First-principles data

Compound, Space group, Functional, Result
CaMg₂VF₈, No. 65, r²SCAN+U, avg. Bader vol. (Ca) 11.3 Å3; avg. Bader vol. (Mg) 4.6 Å3; avg. Bader vol. (V) 10.4 Å3; avg. Bader vol. (F) 14.8 Å3
CaMgGa₂, No. 62, r²SCAN, avg. Bader vol. (Ca) 15.6 Å3; avg. Bader vol. (Mg) 8.5 Å3; avg. Bader vol. (Ga) 33.8 Å3
Y₅Te₃, No. 193, r²SCAN+rVV10, avg. Bader vol. (Y) 20.6 Å3; avg. Bader vol. (Te) 37.3 Å3
Zr₄SiC₂Sb, No. 187, r²SCAN, avg. Bader vol. (Zr) 13.6 Å3; avg. Bader vol. (Si) 24.2 Å3; avg. Bader vol. (C) 15.0 Å3; avg. Bader vol. (Sb) 28.0 Å3
V3MoMn4, Pmmm, r²SCAN, avg. Bader vol. (V) 11.8 Å3; avg. Bader vol. (Mo) 16.8 Å3; avg. Bader vol. (Mn) 14.3 Å3
SrPdZn₂, No. 63, r²SCAN, avg. Bader vol. (Sr) 20.4 Å3; avg. Bader vol. (Pd) 23.8 Å3; avg. Bader vol. (Zn) 21.0 Å3
Pb₂TmSbO₆, No. 148, r²SCAN, avg. Bader vol. (Pb) 20.4 Å3; avg. Bader vol. (Tm) 11.8 Å3; avg. Bader vol. (Sb) 8.7 Å3; avg. Bader vol. (O) 13.2 Å3
C6H18ClN3O7S, P31c, r²SCAN+rVV10, avg. Bader vol. (C) 6.2 Å3; avg. Bader vol. (H) 3.3 Å3; avg. Bader vol. (O) 15.6 Å3; avg. Bader vol. (N) 12.2 Å3; avg. Bader vol. (S) 3.5 Å3; avg. Bader vol. (Cl) 35.8 Å3
Y3Te2Se, I4/mmm, r²SCAN+rVV10, avg. Bader vol. (Y) 17.1 Å3; avg. Bader vol. (Te) 39.5 Å3; avg. Bader vol. (Se) 33.5 Å3
Ba3SrZn4, P4/mmm, r²SCAN, avg. Bader vol. (Ba) 31.1 Å3; avg. Bader vol. (Sr) 22.5 Å3; avg. Bader vol. (Zn) 36.4 Å3
C₁₆H₁₄Cl₂O₂, No. 2, r²SCAN+rVV10, avg. Bader vol. (C) 9.8 Å3; avg. Bader vol. (H) 6.4 Å3; avg. Bader vol. (O) 13.6 Å3; avg. Bader vol. (Cl) 29.6 Å3
Ta₂WMo₆, No. 12, r²SCAN, avg. Bader vol. (Ta) 15.0 Å3; avg. Bader vol. (W) 17.8 Å3; avg. Bader vol. (Mo) 16.2 Å3
Ba2In2Sb2P, P-1, r²SCAN+rVV10, avg. Bader vol. (Ba) 28.5 Å3; avg. Bader vol. (In) 26.2 Å3; avg. Bader vol. (Sb) 39.6 Å3; avg. Bader vol. (P) 31.2 Å3
La₂RhGe₂, No. 12, r²SCAN, avg. Bader vol. (La) 23.3 Å3; avg. Bader vol. (Rh) 24.0 Å3; avg. Bader vol. (Ge) 25.4 Å3
Cu13TiSb3S16, P-43n, r²SCAN, avg. Bader vol. (Cu) 13.6 Å3; avg. Bader vol. (Ti) 9.3 Å3; avg. Bader vol. (Sb) 20.1 Å3; avg. Bader vol. (S) 23.3 Å3
BaCaSn2O6, Pmc21, r²SCAN, avg. Bader vol. (Ba) 21.1 Å3; avg. Bader vol. (Ca) 12.3 Å3; avg. Bader vol. (Sn) 9.7 Å3; avg. Bader vol. (O) 13.5 Å3
CeAm₂TaO₆, No. 14, r²SCAN+U, avg. Bader vol. (Ce) 17.5 Å3; avg. Bader vol. (Am) 20.2 Å3; avg. Bader vol. (Ta) 9.2 Å3; avg. Bader vol. (O) 13.4 Å3
DyPtGe, No. 62, r²SCAN, avg. Bader vol. (Dy) 15.7 Å3; avg. Bader vol. (Pt) 24.4 Å3; avg. Bader vol. (Ge) 17.6 Å3
ZrZn2, P63/mmc, r²SCAN, avg. Bader vol. (Zr) 15.7 Å3; avg. Bader vol. (Zn) 17.8 Å3
Na3CoO3, P-1, r²SCAN+U, avg. Bader vol. (Na) 8.9 Å3; avg. Bader vol. (Co) 11.4 Å3; avg. Bader vol. (O) 19.0 Å3
Na₂PdP₂O₇, No. 15, r²SCAN, avg. Bader vol. (Na) 8.4 Å3; avg. Bader vol. (Pd) 20.4 Å3; avg. Bader vol. (P) 2.8 Å3; avg. Bader vol. (O) 16.0 Å3
Ba₂MnSe₃, No. 63, r²SCAN+rVV10, avg. Bader vol. (Ba) 28.4 Å3; avg. Bader vol. (Mn) 15.4 Å3; avg. Bader vol. (Se) 40.3 Å3
CrSbS4, C2/m, r²SCAN+rVV10, avg. Bader vol. (Cr) 9.6 Å3; avg. Bader vol. (Sb) 14.8 Å3; avg. Bader vol. (S) 25.4 Å3
Nb3Rh2Ir3, Pmmm, r²SCAN, avg. Bader vol. (Nb) 12.5 Å3; avg. Bader vol. (Rh) 15.8 Å3; avg. Bader vol. (Ir) 17.7 Å3
C2H7B7ClIP2, P21/c, r²SCAN+rVV10, avg. Bader vol. (C) 13.0 Å3; avg. Bader vol. (H) 9.4 Å3; avg. Bader vol. (B) 5.6 Å3; avg. Bader vol. (P) 24.1 Å3; avg. Bader vol. (I) 46.8 Å3; avg. Bader vol. (Cl) 32.5 Å3
RhSbS, No. 198, r²SCAN, avg. Bader vol. (Rh) 16.9 Å3; avg. Bader vol. (Sb) 20.1 Å3; avg. Bader vol. (S) 18.9 Å3
Ca₄Rh₇Sb₆, No. 229, r²SCAN, avg. Bader vol. (Ca) 12.5 Å3; avg. Bader vol. (Rh) 20.4 Å3; avg. Bader vol. (Sb) 23.7 Å3
Y₃Pt₂Al₃, No. 62, r²SCAN, avg. Bader vol. (Y) 16.7 Å3; avg. Bader vol. (Pt) 36.2 Å3; avg. Bader vol. (Al) 16.0 Å3
Ir₂FeSi, No. 123, r²SCAN, avg. Bader vol. (Ir) 17.9 Å3; avg. Bader vol. (Fe) 10.6 Å3; avg. Bader vol. (Si) 6.7 Å3
Y₆Ir₅Au, No. 65, r²SCAN, avg. Bader vol. (Y) 13.9 Å3; avg. Bader vol. (Ir) 27.1 Å3; avg. Bader vol. (Au) 25.9 Å3
Rb2LiHgBr5, Cmc21, r²SCAN+rVV10, avg. Bader vol. (Rb) 27.9 Å3; avg. Bader vol. (Li) 3.9 Å3; avg. Bader vol. (Hg) 21.9 Å3; avg. Bader vol. (Br) 40.8 Å3
C₁₂H₈Cu₃N₁₄O₆, No. 2, r²SCAN+rVV10, avg. Bader vol. (Cu) 9.9 Å3; avg. Bader vol. (C) 9.7 Å3; avg. Bader vol. (O) 15.1 Å3; avg. Bader vol. (N) 13.0 Å3; avg. Bader vol. (H) 6.0 Å3